Calculated properties

[DFT-r2SCAN] BaPt5 in P6/mmm: enthalpy of formation = -0.6 eV/atom
[r2SCAN-L] Nb3Pd2 in I4/mmm: enthalpy of formation = -0.2 eV/atom
[DFT-HSE06] Ir4Bi4SeS3 in R3: enthalpy of formation = -0.4 eV/atom
[MACE-MPA-0 (machine-learned potential)] Ag2HgGeS2TeSe in P1: enthalpy of formation = -0.2 eV/atom
[DFT (LDA)] MgBi2ZrO6 in R-3: enthalpy of formation = -2.6 eV/atom
[r2SCAN+rVV10] BSi2P in I-42d (remark: doubtful: it includes the strain energy of another functional's geometry): enthalpy of formation = -0.2 eV/atom
[SG4] ordered ZnS0.5Se0.5 in I-42d (remark: doubtful: it includes the strain energy of another functional's geometry): enthalpy of formation = -0.7 eV/atom
[DFT-PBEsol] HgAl2 in Fm-3m: enthalpy of formation = 0.1 eV/atom
[MACE-MPA-0 (machine-learned potential)] TaFe2Rh in I4/mmm: enthalpy of formation = -0.2 eV/atom
[DFT-HSE06] Zr4RuCu in P4/mmm (remark: doubtful: it includes the strain energy of another functional's geometry): enthalpy of formation = -0.3 eV/atom
[DFT-HSE06] LaCo2Ga in R-3m: enthalpy of formation = -0.3 eV/atom
[DFT-r2SCAN] MgBeZn2Se4 in R3m: enthalpy of formation = -1.0 eV/atom
[MACE-MPA-0 (machine-learned potential)] HfPtSn2S8 in C2/m: enthalpy of formation = -0.6 eV/atom
[optPBE-vdW] HfRhPdAg in Pmmm: enthalpy of formation = -0.6 eV/atom
[rVV10] SiGe5P6 in Cm: enthalpy of formation = 0.0 eV/atom
[DFT-r2SCAN] Li4ZnCuAl2 in Cmmm: enthalpy of formation = -0.1 eV/atom